Simulation summary

Crystal & System & Theory & Remark & Surface energy [J/m²] \\
\hline
(10-10) surface of α (corundum, R-3c) Al2O3 & with water at a chemical potential of -1.5 eV from a free molecule's energy at 0 K, lowest termination found & r²SCAN+rVV10 & this method missed its lab check & 2.02 \\
exposed (100) plane of ZrO2 in the polar orthorhombic Pca21 structure & polar axis c, with water at a chemical potential of -1.0 eV from a free molecule's energy at 0 K, lowest termination found & r²SCAN+rVV10 & this method missed its lab check & 1.14 \\